Computed values

- monoclinic HfO2, complex of a silicon-for-hafnium substitution and a tungsten-for-hafnium substitution (Si_Hf–W_Hf), spin state with total moment 2 μB for defect charge -2 and 1 μB for defect charge -3, metastable form of the defect at charge -2: DD-r²SCAN + one-dimensional multiphonon theory with HSE06 coupling (remark: the pair isn't bound at some charges; such values missed their lab check badly, and real capture can be far faster) direct non-radiative multiphonon capture cross-section for electrons at 300 K, defect initially in charge state -2 9.9e-18 cm²
- β-Si3N4 (P63/m), complex of a carbon-for-silicon substitution and the nitrogen vacancy (C_Si–V_N), 3-coordinate N site, mean N–Si bond length 1.73 Å, spin-only moments 1 μB (charge 0) and 0 μB (charge -1), charge -1 in a higher-lying local minimum: r²SCAN + one-dimensional multiphonon theory with HSE06 coupling (remark: other routes probably dominate; such values missed their lab check badly, and real capture can be far faster) σp (direct multiphonon, 300 K, q = -1) 8.2e-19 cm²
- ZnO, carbon-for-oxygen substitution (C_O), spin-polarized, total moment 2 μB at charge state 0 and 1 μB at charge state -1: DD-r²SCAN + one-dimensional multiphonon theory with HSE06 coupling (remark: such values missed their lab check badly, and real capture can be far faster) direct non-radiative multiphonon capture cross-section for electrons at 300 K, defect initially in charge state 0 5.2e-17 cm²
- ordered Hf0.5Zr0.5O2 (Pc), rhodium-for-hafnium substitution (Rh_Hf), spin state with total moment 1 μB for defect charge -4 and 0 μB for defect charge -5, metastable form of the defect at charge -4: DD-r²SCAN + one-dimensional multiphonon theory with HSE06 coupling (remark: it has rearranged away from the named sites; one charge is never the lowest (negative U); the repulsion is overstated; such values missed their lab check badly, and real capture can be far faster) direct non-radiative multiphonon capture cross-section for electrons at 300 K, defect initially in charge state -4 2.8e-21 cm²
- 4H-SiC, aluminum-for-carbon substitution (Al_C), hexagonal C site, spin moment 1 μB in charge state 0 and 0 μB in charge state -1, metastable in charge state -1: DD-r²SCAN + one-dimensional multiphonon theory with HSE06 coupling (remark: the same atoms are lower as another defect; other routes probably dominate; such values missed their lab check badly, and real capture can be far faster) direct non-radiative multiphonon capture cross-section for electrons at 300 K, defect initially in charge state 0 4.3e-21 cm²
- monoclinic ZrO2 (P21/c), C on O's site, on the O site with 3 Zr neighbours at a mean 2.09 Å, net spin 2 μB at charge +2 and 1 μB at charge +1, in a metastable form at charge +2: r²SCAN + one-dimensional multiphonon theory with HSE06 coupling (remark: one charge is never the lowest (negative U); the host also self-traps holes; such values missed their lab check badly, and real capture can be far faster) σp (direct multiphonon, 300 K, q = +1) 3.4e-21 cm²
- β-Ga2O3, complex of a nitrogen-for-oxygen substitution and an interstitial hydrogen atom (N_O–H_i), 3-coordinate O site, mean O–Ga bond length 1.87 Å, spin-only moments 1 μB (charge +1) and 0 μB (charge 0), charge 0 in a higher-lying local minimum: HISS + one-dimensional multiphonon theory with HSE06 coupling (remark: one charge is never the lowest (negative U); other routes probably dominate; such values missed their lab check badly, and real capture can be far faster) direct non-radiative multiphonon capture cross-section for electrons at 300 K, defect initially in charge state +1 3.2e-18 cm²
- GaN, complex of a zinc-for-gallium substitution and the nitrogen vacancy (Zn_Ga–V_N), spin-polarized, total moment 0 μB at charge state +2 and 1 μB at charge state +1: HSE06 + one-dimensional multiphonon theory (remark: one charge is never the lowest (negative U); from an extrapolated curve; other routes probably dominate; such values missed their lab check badly, and real capture can be far faster) direct non-radiative multiphonon capture cross-section for electrons at 300 K, defect initially in charge state +2 2.6e-17 cm², direct non-radiative multiphonon capture cross-section for electrons at 150 K, defect initially in charge state +2 2e-18 cm², direct non-radiative multiphonon capture cross-section for electrons at 450 K, defect initially in charge state +2 1.9e-16 cm², direct multiphonon electron capture coefficient at 300 K for the defect in charge state +2 6.7e-10 cm³/s, thermal activation energy of σn near 300 K, electron capture at q = +2 0.12 eV
- InGaZnO4 (P2/m), complex of a magnesium-for-zinc substitution and the zinc vacancy (Mg_Zn–V_Zn), ordered cations, spin moment of 1 μB in the -1 charge state and 0 μB in the -2 charge state: DD-r²SCAN + one-dimensional multiphonon theory with HSE06 coupling (remark: one charge is never the lowest (negative U); the carrier changes its orbital on the way; from an extrapolated curve; near or past the s-wave limit, so it only shows fast capture; such values missed their lab check badly, and real capture can be far faster) σp (direct multiphonon, 300 K, q = -2) 1.1e-13 cm²
- cubic BAs (F-43m), nickel-for-boron substitution (Ni_B), spin-polarized, total moment 3 μB at charge state 0 and 2 μB at charge state -1: r²SCAN + one-dimensional multiphonon theory with HSE06 coupling (remark: the carrier changes its orbital on the way; from an extrapolated curve; other routes probably dominate; such values missed their lab check badly, and real capture can be far faster) σp (direct multiphonon, 300 K, q = -1) 6.9e-17 cm²
- anatase TiO2 (I41/amd), Bi on Ti's site, net spin 0 μB at charge +1 and 1 μB at charge 0: r²SCAN + one-dimensional multiphonon theory with HSE06 coupling (remark: one charge is never the lowest (negative U); the carrier changes its orbital on the way; the host also self-traps holes; other routes probably dominate; such values missed their lab check badly, and real capture can be far faster) σp (direct multiphonon, 300 K, q = 0) 1.8e-23 cm²
- theta-Al2O3 (C2/m), silicon-for-aluminum substitution (Si_Al), on Al bonded to 4 O at 1.77 Å on average, magnetization 1 μB per cell at charge 0 and 0 μB per cell at charge -1: r²SCAN + one-dimensional multiphonon theory with HSE06 coupling (remark: one charge is never the lowest (negative U); such values missed their lab check badly, and real capture can be far faster) direct non-radiative multiphonon capture cross-section for electrons at 300 K, defect initially in charge state 0 2.9e-18 cm²